Simulation summary

- an isolated pair of neutral Mg and Ag atoms, lowest electronic state found, relative to the separate atoms: scalar-relativistic LDA (remark: not checked against measurements) E_int at R = 1.1 Å 60.61 eV, E_int at R = 1.2 Å 38.18 eV, E_int at R = 1.3 Å 24.19 eV, E_int at R = 1.4 Å 15.36 eV, E_int at R = 1.5 Å 9.681 eV, E_int at R = 1.6 Å 5.951 eV
- Al(CH3CH(CH2)CH3)I2 adsorbed on Al-terminated θ-CuAl2(001): RPBE//rev-vdW-DF2 (remark: the same calculation in rev-vdW-DF2 missed its lab check) ΔE_ads (negative for stable adsorption) -0.95 eV, formation energy relative to Al(s), CH4(g), HI(g) and H2(g) 0.28 eV
- MoSi2 [I4/mmm], randomly placed B atoms on Si sites, 12.2 per 100 lattice sites, or 18% of the Si sites: DFT-PBEsol density of states at the Fermi level 0.33 states/(eV atom)
- single interstitial Li atom in a-SnO2, +1 charge state, Fermi level at the middle of the gap, averaged over supercells using the most stable site in each: DD-PBE0 on r2SCAN geometries (remark: not checked against measurements; a learned potential made the glass) solution energy relative to a free Li atom -6.20 eV
- NiSi [Pnma, #62], antimony incorporated on the silicon sublattice: PBEsol + defect scattering theory (remark: not checked against measurements) Tr(Δρ0)/(3c) (c → 0) 2.36 μΩ cm per at.%
- Al2O3 (amorphous, bare surface), reaction Hf(NEtMe)4 → Hf(NEtMe)3* + NEtMe* (Hf(NEtMe)4 = tetrakis(ethylmethylamido)hafnium), supercell area of 1.11 nm²: ωB97M-V//r2SCAN+rVV10 (remark: not checked against measurements; one patch of a glass that a learned potential made) reaction energy before product desorption, relative to the separated reactants -3.57 eV
- wurtzite GaN [P63mc], interstitial Cu, charge +1, no free-carrier scattering, 1e20 defects/cm³, 300 K, relaxation-time approximation: r2SCAN + T-matrix and Boltzmann transport (remark: this method missed its lab check on dopants that give free carriers; the defect's scattering is probably a little low) phonon frequency at 50% cumulative lattice thermal conductivity 2.0 THz, phonon mean-free-path threshold below which 50% of heat conduction occurs 880 nm
- gas-phase dissociation Pd(acac)⁻ → Pd⁻ + acac, acac: acetylacetonato: ωB97M-V//ωB97X-D3(BJ) (remark: not checked against measurements) energy of dissociation at 0 K 3.01 eV
- Al(N(CH3)2)Br2* → Al(N(CH3)2)Br* + Br* on the Al-terminated γ-TiAl(110) surface: RPBE//rev-vdW-DF2 (remark: this method puts whole depositions too far uphill) reaction energy relative to isolated adsorbed species, without coadsorbate interactions 0.01 eV
- gaseous Ti(SH), name: (sulfanyl)titanium: binary-encounter-Bethe (BEB) theory on Hartree-Fock orbitals with an ωB97M-V threshold (remark: not checked against measurements; its ionization threshold is unsure; Hartree-Fock's electronic state may differ from DFT's) total electron impact ionisation cross-section at 50 eV 9.02 Å², total electron impact ionisation cross-section at 70 eV 8.88 Å², total electron impact ionisation cross-section at 100 eV 8.21 Å², total electron impact ionisation cross-section at 200 eV 6.16 Å², total electron impact ionisation cross-section at 500 eV 3.51 Å², total electron impact ionisation cross-section at 1000 eV 2.11 Å²
- hydroxylated m-ZrO2(-111) surface (4.5 bridging OH/nm²), reaction O-H* + Hf(NMe2)4 → O-Hf(NMe2)3* + HNMe2 (Hf(NMe2)4 = tetrakis(dimethylamido)hafnium) at a full inhibitor layer of acetic acid (bound by AcOH + OH* → C2H3O2* + H2O; 4.5 per nm²), less one molecule per cell,, cell footprint 1.33 nm², gas pressure set to 10 Pa: transition-state theory on r2SCAN+rVV10 (remark: not checked against measurements; from a constrained structure, not a true saddle; with estimated vibrations) log10(k_rev/s⁻¹) at 250 °C 9.7, log10 γ (γ = reaction probability per collision) at 250 °C -2.0
- clean Ru(0001) surface, reaction Hf(NEtMe)4 → C12H31HfN4* + H* (by C-H scission; Hf(NEtMe)4 = tetrakis(ethylmethylamido)hafnium), supercell area of 1.01 nm²: RPBE//r2SCAN+rVV10 (remark: not checked against measurements) reaction energy before product desorption, relative to the separated reactants 0.62 eV
- Si in place of one Al atom 4.3 Å below the Al/Rh-terminated RhAl(110) surface: rev-vdW-DF2 (remark: this method missed its lab check on pure metals) E_sub (Si replacing Al, solid Si and Al as references) 0.75 eV
- the gas-phase dissociation CHClI⁻ → CHCl⁻ + I: ωB97M-V//ωB97X-D3(BJ) (remark: not checked against measurements) energy of dissociation at 0 K 2.73 eV
- Y-doped m-Hf0.5Zr0.5O2 (P21/c), 18.8 cat% Y, with 4.69% compensating O vacancies, 0 GPa, Hf13Zr13Y6O61 quasirandom supercell, single configuration: DFT-HSE06 (remark: not checked against measurements) calculated energy gap (counting any defect levels) 5.3 eV
- Ta [Im-3m, #229], substitutional iridium: RPBE + defect scattering theory dilute-limit defect resistivity per at.% 2.19 μΩ cm per at.%
- TaAs [I41md, #109], suspended 1.64 nm diameter [100]-oriented nanowire, modeled as a periodic Ta21As21 cell of 42 atoms: DFT-r2SCAN (remark: partly reconstructed from the ideal cut; magnetic here, unlike the bulk, perhaps spuriously) average bond length change upon relaxation from the ideal cut 0.7 %, maximum wire width measured from nucleus to nucleus 16.1 Å
- the reaction cyclo[C(CC)CCCHCHCH]* → CCHCHCHC(C)CC* on Mo(321): r2SCAN+rVV10//rev-vdW-DF2 (remark: not checked against measurements) reaction energy relative to isolated adsorbed species, without coadsorbate interactions 0.03 eV
- amorphous In-Ga-Zn-O (In:Ga:Zn = 4:1:1), In atom (bonded to 6 O; 3.93 Å from the defect) at an O vacancy (charge 0; the missing O was bonded to 4 In; nearest metals In at 1.6 Å, In at 2.0 Å, In at 2.2 Å, In at 2.6 Å and Ga at 3.7 Å): LAK on r2SCAN geometries (remark: such values missed their lab check, which had only other elements; a learned potential made the glass; it may ionize in a larger cell) indium-115 quadrupolar coupling C_Q 289 MHz
- ZrO2/SiO2 on Si(001), O atom (bonded to 3 Zr at 1.95 to 2.26 Å; 0.1 Å into the amorphous SiO2 from the SiO2/ZrO2 interface nearest the channel's lower face) in a stack: PBEsol ΔSCF on HSE06 geometries (remark: atoms' shifts narrowly missed their lab check; one small model of the interface; a final state kept from drawing electrons into an empty level) O 1s binding energy shift with respect to the average peak position within the amorphous SiO2 on the upper surface of the channel -1.19 eV, initial-state (IS) core-level shift ΔEIS of O 1s, with the mean binding energy inside the amorphous SiO2 on the channel's top face taken as zero 0.02 eV, final-state shift ΔE_final(O 1s) from the mean line inside the a-SiO2 on the upper channel surface -1.21 eV
- indium zinc oxide (amorphous, 1 In per 2 Zn), metal with a share of the trapped electrons at an O vacancy (charge 0): HSE06 on r2SCAN geometries (remark: such values missed their lab check, which had only other elements; a learned potential made the glass; some sites may ionize in a larger cell; some sites aren't minima in HSE06; some sites include a lasting rearrangement of the glass) site-averaged magnitude of C_Q for ¹¹⁵In coordinated to 5 O (3 sites) 158 MHz
- post-reactive complex for B(CH3)3 + AlH3 → BH(CH3)2 + AlH2(CH3) (ligand exchange, gas phase), multiplicity: singlet: ωB97X-D3(BJ) length of the B–C bond that is cleaved in the reaction 3.52 Å, boron-carbon bond order from Mayer analysis for the bond that the reaction breaks 0.00, length of the Al–H bond that is cleaved in the reaction 1.73 Å, aluminum-hydrogen bond order from Mayer analysis for the bond that the reaction breaks 0.46, d(B–H) for the bond formed by the reaction 1.32 Å, B-H Mayer bond order (bond formed by the reaction) 0.48
- WO3 (amorphous, OH: 4.1 nm⁻², W native oxide model) vs SiO2 (amorphous, OH: 4.1 nm⁻²), initial uptake of MoCl5 after the inhibitor butylphosphonic acid (100 Pa; a full layer wherever it stays), precursor gas at 10 Pa: transition-state theory on rev-vdW-DF2//r2SCAN+rVV10 (no better than guessing on published processes) (remark: this method missed its lab check on sticking probabilities; first steps on ideal surfaces, not a film's selectivity; one patch of a glass that a learned potential made; the limits are for a further step that takes 1 s or no time; the slab has a lower form; this approach missed its lab check on selectivity; uptake on SiO2 is rough; uptake on oxidised W is rough) lower bound of log10 of the oxidized-W-to-SiO2 uptake-rate ratio at 250 °C -0.5, lower bound of log10 of the oxidized-W-to-SiO2 uptake-rate ratio at 400 °C 0.2, lower bound of log10 of the oxidized-W-to-SiO2 uptake-rate ratio at 550 °C 0.7, upper limit of log10 of the uptake rate on oxidised W over that on SiO2 at 250 °C 4.2, upper limit of log10 of the uptake rate on oxidised W over that on SiO2 at 400 °C 3.4, upper limit of log10 of the uptake rate on oxidised W over that on SiO2 at 550 °C 2.8
- dual cation-doped m-Hf0.5Zr0.5O2 (P21/c) with Gd on 12.5% and Ce on 6.25% of cation sites and charge-compensating vacancies on 3.12% of O sites, 0 GPa, Hf13Zr13Gd4Ce2O62 quasirandom supercell, single configuration: DFT (LDA) (remark: not checked against measurements) smallest pseudocubic lattice constant 5.153 Å, intermediate pseudo-cubic cell parameter 5.195 Å, longest pseudocubic lattice constant 5.298 Å
- Ag [Fm-3m, #225], Mg_Ag at the (111) intrinsic stacking fault, relative to the bulk site: RPBE on rescaled r2SCAN geometries (VASP) (remark: not checked against measurements) site energy at 1.2 Å from the fault center (hexagonal stacking) -0.008 eV, site energy ΔE in a cubic (ABC) stacking environment, 3.6 Å from the central plane of the planar defect -0.001 eV
- amorphous SiO2 surface bearing 4.1 OH groups per nm², reaction O-H* + Si(NCO)4 → O-Si(NCO)3* + HNCO, cell footprint 1.45 nm², gas pressure set to 10 Pa: transition-state theory on optB88-vdW//r2SCAN+rVV10 (remark: r2SCAN+rVV10 missed its lab check on sticking probabilities; one patch of a glass that a learned potential made; the slab has a lower form) log10(k_rev/s⁻¹) at 250 °C 0.0, log10 γ (γ = reaction probability per collision) at 250 °C -9.1
- polar orthorhombic (Pca21) ZrO2 with La on 12.5% of the cation sites and F on 6.25% of the anion sites, stress-free, one quasi-random Zr28La4O60F4 cell, uniform polarization reversal through the tetragonal structure: DFT-PBEsol (remark: not checked against measurements) polarisation switching barrier 43.0 meV per formula unit, energy difference between the reversed and initial states at fixed dopant positions 33.7 meV per formula unit, c-axis spontaneous polarization, half the polarization change on switching 42.2 μC/cm2
- clean TiN(100) surface, reaction [Cl]* + Ru(EtCp)2 → EtCp* + [Cl]Ru(EtCp) (Ru(EtCp)2 = bis(ethylcyclopentadienyl)ruthenium) at a full inhibitor layer of dichlorodimethylsilane (bound by SiMe2Cl2 → SiC2H6Cl* + Cl*; 1.7 per nm²), cell footprint 1.78 nm², gas pressure set to 10 Pa: transition-state theory on r2SCAN+rVV10 (remark: not checked against measurements; no saddle was found; the products lie above the transition state; with estimated vibrations) log10(net TOF / s⁻¹) at 150 °C, without competing reactions -34.7, log10(net TOF / s⁻¹) at 250 °C, without competing reactions -27.6, log10(net TOF / s⁻¹) at 350 °C, without competing reactions -22.7
- (Mg, Ti)-codoped GaN in the rocksalt structure (4.17% and 4.17% of cation sites, respectively), 0 GPa, Ga44Mg2Ti2N48 quasirandom supercell, single configuration: DFT-PBEsol (remark: the same calculation in r2SCAN+rVV10 missed its lab check) energy above the wurtzite phase 743.0 meV per formula unit
- β-Si3N4 (0001) surface without adsorbates, Cl atom (bonded to Si of the surface; Cl-surface Si 2.05 Å) of the adsorbed product of the step HfCl3* → HfCl2* + Cl* (earlier: HfCl4 dissociates at its bond to Cl), surface concentration Γ = 0.67 nm⁻²: PBEsol ΔSCF on r2SCAN+rVV10 geometries (remark: not checked against measurements; the surface is metastable, as it has a lower form; the product may have lower forms) ΔEB(Cl 2p3/2) relative to Hf-bonded Cl in HfCl4 gas -2.14 eV
- indium gallium oxide (amorphous, 1 In per 5 Ga), O atom (bonded to 3 Ga; 2.65 Å from the defect) at an O vacancy holding one H (charge +1; as H on metal; the missing O was bonded to 3 Ga; nearest metals Ga at 1.9 Å, Ga at 2.1 Å, Ga at 2.3 Å, In at 3.0 Å and Ga at 3.4 Å): DFT-r2SCAN (remark: not checked against measurements; a learned potential made the glass; without the cell's charged background, about 0.2 eV higher per unit of positive charge; with the core hole its sign may differ) initial-state O 1s core-level binding energy shift relative to the O average in the defect-free film 0.60 eV, O 1s binding energy shift without final-state effects, relative to the same atom in the absence of the defect 0.09 eV
- dissociation of adsorbed cyclo[CH(CH2CH3)CH2CH2CH2CH2] into cyclo[C(CH2CH3)CH2CH2CH2CH2]* and H* on Al/Co-terminated CoAl(110): rev-vdW-DF2 (remark: this method missed its lab check) forward barrier Ea,fwd, referenced to the adsorbed reactant 0.95 eV, apparent activation barrier, referenced to the gas-phase reactant 0.23 eV